compound  system  method  remark  result
a-In–Ga–Zn–O with cation ratio In:Ga:Zn = 1:2:1  Zn atom (bonded to 4 O; 2.35 Å from the defect) at interstitial H (charge +1; as a hydroxyl; nearest metals Zn at 2.4 Å, Ga at 2.4 Å, In at 2.6 Å, In at 2.6 Å and In at 2.7 Å)  HSE06 on r²SCAN geometries  such values missed their lab check; a learned potential made the glass  C_Q (e²qQ/h) of ⁶⁷Zn 25.1 MHz
amorphous Ga-Zn-O with Ga:Zn = 1:5  Zn atom (neighbours O at 1.86, 1.93, 1.97 and 2.11 Å; nearest metal Zn at 2.58 Å; 2.84 Å from the defect) at interstitial H (charge +1; as a hydroxyl; nearest metals Zn at 2.4 Å, Ga at 2.5 Å, Zn at 2.6 Å, Zn at 2.6 Å and Zn at 2.8 Å)  HSE06 on r²SCAN geometries  such values missed their lab check; a learned potential made the glass; includes a lasting rearrangement of the glass; the sign means little, as η is near 1  C_Q (e²qQ/h) of ⁶⁷Zn 23.6 MHz; asymmetry η<sub>Q</sub> of the quadrupole coupling tensor 0.90